{"compound": "amorphous mixed oxide of indium, gallium and zinc in the atomic proportions 10:1:1", "system": "O atom (bonded to 4 In; 3.80 Å from the defect) at two interstitial H from a split H2 (charge 0; as one H on metal and a hydroxyl; the metals nearest to either H are In at 1.9 Å, In at 2.0 Å, In at 2.5 Å, In at 2.6 Å and In at 2.7 Å)", "method": "LAK on r2SCAN geometries", "remark": "such values missed their lab check; a learned potential made the glass", "¹⁷O quadrupolar coupling constant C_Q [MHz]": -1.87}
{"compound": "HfB2 (hafnium diboride)", "space_group": "P6/mmm", "system": "C bound to the Hf vacancy, 3 B neighboring C, with off-lattice displacement of host B", "method": "r2SCAN+rVV10 on rescaled r2SCAN geometries", "remark": "not checked against measurements", "ZPE-uncorrected E_bind(C_i–vacancy) with attraction taken as positive [eV]": 1.31, "trapping energy of interstitial carbon at the vacancy (positive if trapping is favourable, including r2SCAN zero-point energy) [eV]": 1.36}
{"compound": "Zn(C2H5)2 on C2H5-precovered Ir(111) (4.8 C2H5/nm²)", "system": "supercell area of 1.03 nm²", "method": "optB88-vdW//rev-vdW-DF2", "remark": "the same calculation in rev-vdW-DF2 missed its lab check on clean surfaces; it may split as it lands; an adsorbed state may be short-lived", "change in adsorption energy relative to the clean surface (positive = weaker binding) [eV]": 1.07}
{"compound": "breakup of surface-bound CH3C(O)CHC(CH2)O into an adsorbed CH2C(O)CHC(CH2)O fragment and one hydrogen adatom on the scandium/silicon-terminated (010) face of ScSi (c the shortest axis, b the longest)", "method": "r2SCAN+rVV10//rev-vdW-DF2", "remark": "the same calculation in rev-vdW-DF2 missed its lab check", "reaction barrier measured from the adsorbed reactant [eV]": 0.84}